Calculated properties

crystal & case & method & remark & result \\
\hline
the reaction HF* → F* + H* on Ir(211) & - & optB88-vdW//rev-vdW-DF2 & not checked against measurements & Δ$_r$E for separately adsorbed species -0.84 eV \\
*MoO$_2$F$_2$ + *Si → *MoO$_2$F + *SiF on Mo(110) & - & optB88-vdW//rev-vdW-DF2 & the same calculation in rev-vdW-DF2 missed its lab check & reaction barrier referenced to the separately adsorbed reactants 0.44 eV \\
elementary step SiClI$_3$* + * → SiI$_3$* + Cl* on tetragonal MoSi$_2$(112) with Si termination & - & optB88-vdW//rev-vdW-DF2 & not checked against measurements; an adsorbate has partly split & Δ$_r$E for separately adsorbed species -0.38 eV \\
beta-trisilicon tetranitride & P atom occupying a Si lattice site ($\mathrm{P_{Si}}$), charge +1, Cs symmetry & RPBE at r2SCAN's lattice & - & interatomic distance d_P–N from the defect P, averaged over 4 adjacent N atoms 1.665 Å \\